{"formula": "LuCo3Ge2", "sg": "P6/mmm", "xc": "r2SCAN", "volume [Å³ per atom]": 13.9}